First-principles data

compound  symmetry  case  theory  result  observed
indium antimonide  -  +1% (001) biaxial strain  PBEsol  calculated band gap Eg 0.00 eV  unstrained InSb (zincblende, F-43m): band gap = 0.17 eV (300 K)
cubic BaTiO3  Pm-3m  -  GW (G0W0 from PBE)  calculated smallest valence-to-conduction band gap at the same k-point 3.296 eV  band gap = 3.41 eV (thermal gap from high-temperature equilibrium conductivity (above 600 C), conductivity minimum vs PO2)